Simulation summary

| formula | space group | functional | remark | formation energy [eV per atom] |
|---|---|---|---|---|
| ordered Zr2In0.5Ga0.5 | I422, tetragonal | LDA | doubtful: it includes the strain energy of another functional's geometry | -0.33 |